Simulation summary

Crystal & Space group & Case & Method & Remark & Result \\
\hline
a-InGaZnO$_4$ surface at a coverage of 6.9 OH/nm² & - & band of the Ga-O stretch of OH bonded to Ga (one mode per cell) at the reacting site after the step O-H* + O-ZnEt* → (O)2Zn* + C2H6 (earlier: ZnEt2 binds at O-H and loses Et as C2H6), simulation cell of 1.2 nm² & rev-vdW-DF2 & such values missed their lab check in r2SCAN+rVV10; one small patch, and a learned potential made the glass; the product may have lower forms & band position (harmonic approximation) 584 cm-1 \\
α-cristobalite SiO$_2$(101) surface with 4.9 single silanol groups per nm² & - & band of the O-H stretch of weakly hydrogen-bonded OH bonded to Si (the higher in wavenumber of 2 such; 3 modes per cell) at the reacting site before the step O-H* + HfCp2Cl2 → O-Hf(C5H5)2Cl* + HCl, simulation cell of 1.6 nm² & DFT-PBEsol & such values missed their lab check in r2SCAN+rVV10 & mean harmonic wavenumber weighted by IR intensity 3589 cm-1 \\
tetragonal GeO$_2$ & - & Si$_{\mathrm{Ge}}$–F$_{\mathrm{O}}$ pair, charge +1, C2v symmetry, local vibrational mode: the 2nd highest of 2, in a phonon gap & RPBE at r2SCAN's lattice & its lab check passed, but had no case like this; may lie within the host's longitudinal optical band & harmonic wavenumber ν̃ 479 cm-1 \\
surface-hydroxylated α-Al$_2$O$_3$(0001) with bridge-bonded OH at an areal density of 15.3 nm⁻² & - & gain peak (mostly the O-H stretch of hydrogen-bonded OH bonded to two Al; the higher in wavenumber of 2 such) in the infrared difference spectrum (after less before, reacting groups only, field normal to the surface, 20 cm-1 line width) of the step O-H* + (O)2MoF4* → (O)3MoF3* + HF (earlier: MoF6 binds at O-H and loses F as HF, then the grafted group loses F as HF to another O-H), simulation cell of 1.4 nm² & r2SCAN+rVV10 & such values missed their lab check in r2SCAN+rVV10; the product may have lower forms & band position (harmonic approximation) 3604 cm-1 \\
Ru(0001), with a quarter layer of O in hcp hollows (2×2) & - & band of the bend of CH bonded to two C and Ru (mixed with the C-C stretch of CH bonded to two C and Ru; the highest in wavenumber of 7 such; 2 modes per cell) at the reacting site after the step RuCp2 → Ru(C5H5)* + C5H5*, 1.0 nm² cell & DFT-PBEsol & such values missed their lab check in r2SCAN+rVV10; the product may have lower forms & mean harmonic wavenumber weighted by IR intensity 1395 cm-1 \\
bare Ir(111) & - & band of the symmetric N-C stretch of CH3 bonded to N (one mode per cell) at the reacting site before the step NMe2* + H* → HNMe2 (earlier: HNMe2 dissociates at a bond to H), 1.0 nm² cell & DFT-PBEsol & such values missed their lab check in r2SCAN+rVV10 & band position (harmonic approximation) 918 cm-1 \\
bare anatase TiO$_2$(101) & - & band of the Mo-O stretch of O bonded to Mo and Ti (one mode per cell) at the reacting site after the step MoO2Cl2 → MoO2Cl* + Cl*, simulation cell of 1.2 nm² & rev-vdW-DF2 & such values missed their lab check in r2SCAN+rVV10; the product may have lower forms & band position (harmonic approximation) 855 cm-1 \\
c-In$_2$O$_3$ & - & F$_{\mathrm{O}}$–C$_{\mathrm{O}}$ pair, charge -1, C1 symmetry, local vibrational mode: the highest of 3 & RPBE at r2SCAN's lattice & its lab check passed, but had no case like this & harmonic wavenumber ν̃ 752 cm-1 \\
hydroxylated monoclinic HfO2(001), with 7.6 bridging OH per nm² & - & band of the Mo-O stretch of O bonded to Mo (one mode per cell) at the reacting site after the step O-H* + O-MoO2Cl* → (O)2MoO2* + HCl (earlier: MoO2Cl2 binds at O-H and loses Cl as HCl), 1.1 nm² cell & DFT-PBEsol & such values missed their lab check in r2SCAN+rVV10; the product may have lower forms & band position (harmonic approximation) 1004 cm-1 \\
GaN & - & B$_{\mathrm{Ga}}$–As$_{\mathrm{N}}$ pair, charge +2, C1 symmetry, local vibrational mode: the 3rd highest of 8, mostly of atoms other than the defect's B & DFT-r2SCAN & may lie within the host's longitudinal optical band & harmonic wavenumber ν̃ 773 cm-1; harmonic wavenumber ν̃ after ¹¹B → ¹⁰B isotope substitution of the defect boron atom 776 cm-1 \\
hydroxylated h-La$_2$O$_3$(0001) (10.0 OH nm⁻²) & - & band of the bend of OH bonded to Hf and two La (the 2nd highest in wavenumber of 3 such; one mode per cell) at the reacting site after the step O-H* + HfCl4 → O-HfCl3* + HCl, simulation cell of 1.2 nm² & rev-vdW-DF2 & such values missed their lab check in r2SCAN+rVV10; one of several forms of this termination; the product may have lower forms & band position (harmonic approximation) 786 cm-1 \\
4H-SiC & - & O$_{\mathrm{C}}$–Mg$_{\mathrm{Si}}$ pair, 4H polytype, charge -1, Cs symmetry, local vibrational mode: the only one, in a phonon gap & PBEsol at r2SCAN's lattice & its lab check passed, but had no case like this & harmonic wavenumber ν̃ 618 cm-1 \\
bare buckled-dimer Ge(100)-p(2×2) surface & - & band of the symmetric C-H stretch of CH3 bonded to N (the higher in wavenumber of 2 such; 2 modes per cell) at the reacting site after the step Hf(NEtMe)4 → Hf(NEtMe)3* + NEtMe*, simulation cell of 1.3 nm² & r2SCAN+rVV10 & the product may have lower forms & mean harmonic wavenumber weighted by IR intensity 2981 cm-1; anharmonicity-corrected wavenumber (Morse model) 2848 cm-1; harmonic band position after H → D exchange 2138 cm-1 \\
HfSiO4 & I41/amd & La on Hf's site next to interstitial H, charge 0, C1 symmetry, local vibrational mode: the highest of 4, mainly a stretch of O-H & RPBE at r2SCAN's lattice & rough, as the stretch pulls hard on its neighbours & vibrational wavenumber in the harmonic approximation using a cell with 96 sites and a single k point 2919 cm-1 \\
rutile SnO2 & P42/mnm & In on Sn's site next to N on O's site, charge +3, C1 symmetry, local vibrational mode: the highest of 2 found about its light atoms & HSE06 at r2SCAN's lattice & its lab check passed, but had no case like this & harmonic wavenumber ν̃ 1165 cm-1 \\
H-terminated Si(111) (apart from the reaction site) & - & band of the Ge-H stretch of GeH bonded to three Si (one mode per cell) at the reacting site before the step Cl* + H* → HCl(g) (at two neighbouring top atoms (Ge-Cl and Ge-H)), simulation cell of 1.2 nm² & r2SCAN+rVV10 & - & band position (harmonic approximation) 2078 cm-1; anharmonicity-corrected wavenumber (Morse model) 1999 cm-1; harmonic band position after H → D exchange 1479 cm-1 \\